First-principles data

Within ωB97M-V//ωB97X-D3(BJ), gaseous ZnMe(NH3) (name: ammine(methyl)zinc) (remark: not checked against measurements) is found to have an IE_ad of 4.94 eV.
Within PBE0-D3(BJ)//ωB97X-D3(BJ), gaseous B(NCO)3 (name: tris(isocyanato)borane) (remark: not checked against measurements) is found to have an IE_ad of 10.66 eV, an adiabatic electron affinity Eea of 0.76 eV and a VDE of the anion of 1.56 eV.